First-principles data

| crystal | space group | case | method | result |
|---|---|---|---|---|
| Ca2(O2)F2 | C2/m | (001) surface | r²SCAN | surface energy 0.45 J/m² |
| C15b Laves phase CaMgNi$_4$ (3 1 1) surface | - | - | r²SCAN | surface energy 1.47 J/m² |
| orthorhombic BiTaO$_4$ | Pnna | temperature: 300 | Boltzmann equation in PBEsol | mean lattice thermal conductivity at 300 K by the Boltzmann equation in PBEsol 3.03 W/(m K); lattice thermal conductivity in its worst direction at 300 K by the Boltzmann equation in PBEsol 2.65 W/(m K); ratio of the best direction's lattice thermal conductivity to the worst's at 300 K by the Boltzmann equation in PBEsol 1.40; mean width of the phonons, as a share of their frequency, at 300 K by the Boltzmann equation in PBEsol 3.06 %; share of the lattice thermal conductivity that is tunnelling between modes at 300 K by the Boltzmann equation in PBEsol 18.74 % |
| monoclinic AgZn$_2$GaSe$_4$ | Cm | - | r2SCAN+rVV10 | bulk modulus 60 GPa |
| cubic Ti$_6$InBi (2 0 1) surface | Pm$\bar{3}$ | - | r²SCAN | work function 3.96 eV |
| orthorhombic Dy$_2$Tl (1 0 0) surface | Pmmn | - | r²SCAN | surface energy 0.93 J/m² |
| orthorhombic perovskite SrHfO$_3$ | Pnma | - | HSE | net moment 0.00 μB per atom |
| trigonal Ho$_2$CF$_2$ | P$\bar{3}$m1 | - | HSE06+D3 | density 9.03 g/cm³; energy above competing phases -97 meV/atom |
| CaH4As2O8 | P-1 | - | r2SCAN+rVV10 | bulk modulus 49 GPa |
| tetragonal Sr$_2$Nb$_5$O$_9$ (1 0 0) surface | P4/mmm | - | GGA-PBEsol | surface energy 1.31 J/m² |
| Ag5Cr2F12 | C2/m | - | r²SCAN | shear modulus 12 GPa; Young's modulus 34 GPa |
| Ni6Zn5Al | P2/m | - | phonons alone in PBEsol, at 300 K | mean free path of electrons at 300 K 25.0 nm |
| orthorhombic AgCdGaTe$_3$ | C222$_1$ | temperature: 300 | Boltzmann equation in r2SCAN | mean lattice thermal conductivity at 300 K by the Boltzmann equation in r2SCAN 1.79 W/(m K); lattice thermal conductivity in its worst direction at 300 K by the Boltzmann equation in r2SCAN 1.55 W/(m K); ratio of the best direction's lattice thermal conductivity to the worst's at 300 K by the Boltzmann equation in r2SCAN 1.30; mean width of the phonons, as a share of their frequency, in r2SCAN at 300 K 3.1 %; share of the lattice thermal conductivity that is tunnelling between modes in r2SCAN at 300 K 5.74 % |
| Na2CuP | Cmcm | - | r²SCAN | energy of formation -0.48 eV per atom |
| monoclinic Ca$_2$Sn$_3$O$_8$ | C2/m | - | r2SCAN+rVV10 | energy of formation -2.40 eV per atom |
| monoclinic La$_3$B$_2$N$_5$ | P2$_1$/c | - | r²SCAN | net moment 0.00 μB per atom |